First-principles data

As measured, SnBr2 (Pnma) has a formation enthalpy of -63.6 kcal/mol (single crystal, 298 K).
Task: estimate the optB86b-vdW result for SnBr₂ (Pnma, orthorhombic).
Answer: E_f -0.79 eV atom⁻¹

Task: estimate the HSE06+D3 result for CaMgP2Se6 (R3).
Answer: theoretical band gap 3.08 eV

Task: estimate the r2SCAN meta-GGA result for CuMnO(PO₄) (C2/c, monoclinic).
Answer: current spin polarization along the optimal direction 0.0 %, maximal altermagnetic spin-splitting energy 0.00 eV, mean altermagnetic spin-splitting energy ⟨ΔE⟩ 0.000 eV and energy of the lowest non-altermagnetic order relative to the lowest altermagnetic order -10.9 meV per magnetic atom

Task: estimate the r2SCAN meta-GGA result for Ca₁₂Ni₂Zn₃ (I4/mmm, tetragonal).
Answer: E_f -0.07 eV atom⁻¹

Task: estimate the r2SCAN+U result for Rb3Ni3PtO8 (R-3c).
Answer: theoretical band gap 0.76 eV

Q: What does PBE+U give for MnV₂O₅ (C2/c, monoclinic)?
A: The volumetric mass density is 4.44 g/cm³.

Task: estimate the HSEsol result for K2NiF4-type Sr₂SnO₄ (I4/mmm, tetragonal).
Answer: volume 14.4 Å3/atom

Task: estimate the r2SCAN meta-GGA result for Cs₂CoO₃ (Cmcm, orthorhombic).
Answer: largest atomic magnetic moment 2.75 μ_B, saturation magnetization 0.00 T and energy change from FM to the most stable non-FM ordering -361 meV per magnetic atom

Task: estimate the r2SCAN+rVV10 result for Tl₃TiOBr₅ (P1, triclinic).
Answer: volume 28.9 Å3/atom

Q: What does DFT (PBE) give for NaNdSe₂ (Fd3̄m, cubic) (remark: 4f moments left out)?
A: The net magnetic moment μ is 0.00 μB per atom.

Task: estimate the r2SCAN meta-GGA result for Co₄Si₃P (R3, rhombohedral).
Answer: net magnetic moment μ 0.00 μB per atom

Task: estimate the HSE06 hybrid DFT result for Ir3Se2Br5 (P3).
Answer: theoretical Eg^dir 1.96 eV

Q: What does r2SCAN meta-GGA give for WBe₃B₂ (P6/mmm, hexagonal)?
A: The bulk elastic modulus is 231 GPa.

Task: estimate the HSE06 hybrid DFT result for AgScP2Se6 (P-31c).
Answer: theoretical band gap 2.52 eV

Task: estimate the PBE+U result for RbCrCl3 (C2/c).
Answer: theoretical band gap 2.04 eV

Q: What does r2SCAN meta-GGA give for Sr2NbMoO6 (C2)?
A: The volume is 13.0 Å3/atom.

Q: What does r2SCAN+rVV10 give for BaSrHg2O4 (C2/m)?
A: The net magnetic moment μ is 0.00 μB per atom.

Task: estimate the an optimally tuned hybrid with spin-orbit coupling result for ordered Na₁.₅Li₀.₅GeO₃ (C2/m, monoclinic).
Answer: theoretical band gap 6.68 eV

Task: estimate the constrained RPA (on PBEsol's bands without spin) result for Cu(OH)F (P2₁, monoclinic).
Answer: on-site Coulomb repulsion U in the frontier d bands from constrained RPA 3.7 eV, cRPA Hund's coupling J for the frontier d bands 0.41 eV, frontier d-band interaction-to-bandwidth ratio U/W (cRPA) 1.74 and energy needed to transfer an electron from one ion to another, normalized by its orbitals' broadening from hopping 2.31

Q: What does r2SCAN+rVV10 give for CsAg₃S₂ (C2/m, monoclinic)?
A: The E_f is -0.51 eV atom⁻¹.

Task: estimate the r2SCAN+U result for Na3MnF6 (P21/c) (remark: the magnetic order is undecided).
Answer: largest atomic magnetic moment 3.30 μ_B

Q: What does HSE06 hybrid DFT give for Tl2PbTeBr2 (P3m1)?
A: The theoretical band gap is 1.55 eV.

Q: What does r2SCAN+U give for FeGa₂F₉ (P3̄m1, trigonal) (remark: the magnetic order is undecided)?
A: The net magnetic moment μ is 0.00 μB per atom.

Task: estimate the r2SCAN meta-GGA result for RbAlCl4 (Pnma).
Answer: E_f -2.05 eV atom⁻¹